r2SCAN+rVV10 run on methylated amorphous SiO2 (a model of SiOCH), with 2.8 Si-CH3 and 1.4 OH per nm², H2O adsorbed on a full inhibitor layer of bis(dimethylamino)dimethylsilane (bound by SiMe2(NMe2)2 + H* → SiC4H12N* + C2H7N; 0.7 per nm²), 1.45 nm² cell (remark: one patch of a glass that a learned potential made; the slab may have a lower form) finished: shortest distance from the molecule's H to the surface's O = 2.07 Å, net Bader charge of the adsorbed molecule = -0.02 e